Calculated properties

Compound & Case & Functional & Remark & Δ$_r$H(298 K) [eV] \\
\hline
reaction WF$_6$(g) + 3/2 SiH$_2$Cl$_2$(g) → W(s) + 3/2 SiF$_4$(g) + 3 HCl(g), per W atom deposited & - & CCSD(T) with measured sublimation enthalpies & - & -4.12 \\
reaction MoF6(g) + 3/2 SiHCl3(g) + 3/2 H2(g) → Mo(s) + 3/2 SiF4(g) + 9/2 HCl(g) & - & CCSD(T) with measured sublimation enthalpies & - & -5.70 \\
reaction 5 TiCl4(g) + 3 SiCl4(g) + 16 H2(g) → Ti5Si3(s) + 32 HCl(g) & - & CCSD(T) with measured sublimation enthalpies and rev-vdW-DF2's formation energy of the solid & - & 23.40 \\
reaction Ti(N(CH3)2)2Cl2(g) + 8 SiH2I2(g) → TiSi2(s) + 4 SiI4(g) + 2 CH3NCH2(g) + 2 SiH3Cl(g) + 6 H2(g) & - & ωB97M(2) with measured sublimation enthalpies and rev-vdW-DF2's formation energy of the solid & the same calculation in ωB97M-V missed its lab check & 2.02 \\
reaction Ni(CH2CHCH2)2(g) + 4 chd(g) → Ni(s) + 4 C6H6(g) + 3 C2H4(g) + 3 H2(g) & chd: 1,3-cyclohexadiene & ωB97M(2) with measured sublimation enthalpies & the same calculation in ωB97M-V missed its lab check & -0.21 \\
the reaction Cu(hfac)(vtms)(g) + 7 (CH3)2NNH2(g) → Cu(s) + vtms(g) + 7 CH3NCH2(g) + 3 HCN(g) + 2 CO(g) + 13/2 H2(g) + 2 N2(g) + 6 HF(g) & hfac: hexafluoroacetylacetonate, vtms: vinyltrimethylsilane, SiC5H12 & CCSD(T) with measured sublimation enthalpies & - & 1.51 \\